First-principles data

Task: estimate the DFT-r2SCAN result for TiAl2 (I41/amd).
Answer: net moment 0.00 μB per atom

Q: What does LDA give for TiN/(AlN)_9/GaN at ε = −2.4% with In in layer 3 of the channel (remark: planes in order from the GaN)?
A: The sheet density is 15.8 10¹²/cm², the mean barrier height is 2.16 eV, the least buckling of a nitride plane is 0.59 Å, the depth of the electron gas is 5.64 Å and the subband splitting is 1.20 eV.

Task: estimate the PET-MAD (on structures that it relaxed, not DFT) result for a NiLaGeSi(131) slab (Cmcm).
Answer: barrier to splitting gaseous H2 by a learned potential, which relaxed the structures 0.00 eV and barrier to splitting adsorbed H2 by a learned potential, which relaxed the structures 0.12 eV

Task: estimate the PBEsol result for Al2O3: the α-Al2O3(0001) surface with 2 F, 2 O and 2 H added, structure 0584ef.
Answer: energy from the start -0.23 eV

Q: What does DFT-PBE give for a Pt2CsGe2(001) slab (Fmmm)?
A: The work function is 1.14 eV.

Task: estimate the DFT-r2SCAN result for GaAs: GaAs with 3 As added, in charge state −1, structure a0e6c9.
Answer: energy from the start -0.09 eV

Q: What does HSE06 trap levels in a multiphonon trap-assisted tunnelling and Tsu-Esaki device model give for isolated zirconium in 6-nm-thick HfO2 atop 1.25-nm-thick SiO2?
A: The log10 of the gate leakage in A/cm² is -6.21.

Q: What does DFT-r2SCAN give for Ni3Cu2Be5Ga2 (I4mm)?
A: The volume is 10.3 Å³ per atom.

Task: estimate the DFT-r2SCAN result for V5Mg3B12 (Pmm2).
Answer: energy of formation -0.49 eV per atom

Task: estimate the r2SCAN+rVV10 result for brannerite-type V2CdO6 (C2/m).
Answer: net moment 0.00 μB per atom

Task: estimate the DFT-r2SCAN result for a neutral N vacancy defect in NiThSbN (P4/nmm) (N-rich limit).
Answer: defect formation energy 2.55 eV

Q: What does DFT-r2SCAN give for YNa3H2O2 (R-3m)?
A: The energy of formation is -1.64 eV per atom.

Task: estimate the rev-vdW-DF2 result for Al2TlPS2 (P-4m2).
Answer: volume 22.4 Å³ per atom

Task: estimate the DFT-PBE result for a CsCl-type RuSi(211) slab.
Answer: surface energy 1.90 J/m²

Q: What does PBEsol give for Si: silicon with 1 As and 1 B added, and 1 Si removed, in charge state +1, structure 77aed7?
A: The energy from the start is -0.26 eV.

Q: What does r2SCAN+D4 give for alpha-GeTe (R3m)?
A: The density is 5.94 g/cm³ and the energy above competing phases is 20 meV/atom.
When it is measured, the density is 6.14 g/cm³.

Q: What does DFT-PBE give for Pt2Be (I4/mcm)?
A: The density is 17.07 g/cm³, the energy above competing phases is 90 meV/atom, the cohesive energy is 5.41 eV/atom and the states at Fermi level is 0.50 per eV per atom.

Q: What does DFT-HSE06 give for WAlO4F (C2/c)?
A: The calculated band gap is 5.96 eV.

Q: What does RPBE give for Hf4NS (P6_3/mmc) (compare: mixture)?
A: The volume in RPBE is 17.85 Å³ per atom and the formation energy in RPBE is -0.985 eV per atom.

Task: estimate the DFT-r2SCAN result for CoThSb (Pnma) (without spin polarization).
Answer: energy of formation -0.62 eV per atom

Task: estimate the band alignment (HSE06, as a correction to r2SCAN+rVV10) result for the (0001) surface of SrCd2Br6 (R-3) (against: CdTe).
Answer: barrier for electrons from CdTe by HSE06 0.34 eV, barrier for holes from CdTe by HSE06 2.29 eV and limiting barrier from CdTe by HSE06 0.34 eV

Task: estimate the DFT-PBE result for the oxygen-bridged dimer H-Si(O)(O)-O-Si-CH3 strained by −2%.
Answer: strain and crowding energy 0.77 eV per dimer

Task: estimate the DFT-r2SCAN result for Tm2S3 (Pnma).
Answer: density 7.01 g/cm³ and energy above competing phases 30 meV/atom
In experiments on Tm2S3 (Pnma), the density is 6.83 g/cm³ (III, Sb2S3 type, single crystal, directly measured density).

Q: What does DFT-r2SCAN give for CdSO4 (P6_222)?
A: The energy above competing phases is 23 meV/atom.